First-principles data

AlN (aluminium nitride), complex of a N-site vacancy and a Si-for-Al substitution, charge +1, spin 1/2, about Cs symmetry, nucleus: N with 1 Si at 1.80 Å and 3 Al at 1.91 to 1.94 Å, 1.8 Å from the atom with the most spin | DD-PBE0 on HSE06 geometries | ¹⁴N Fermi contact hyperfine constant: 18.7 MHz | ¹⁴N anisotropic hyperfine constant b (A∥ = a + 2b): 2.43 MHz | e²Qq/h (¹⁴N): 0.97 MHz | Voronoi atomic spin population ρ: 0.051 electrons
zincblende boron nitride, complex of a B-site vacancy and a Mg-for-B substitution, charge -1, spin 1/2, about C1 symmetry, nucleus: N with 3 B at 1.51 to 1.53 Å, with the most spin | PBEsol on HSE06 geometries (remark: the ground state is unsure) | ¹⁴N Fermi contact hyperfine constant: 26.7 MHz | ¹⁴N anisotropic hyperfine constant b (A∥ = a + 2b): 23.5 MHz | e²Qq/h (¹⁴N): 0.84 MHz | Voronoi atomic spin population ρ: 0.444 electrons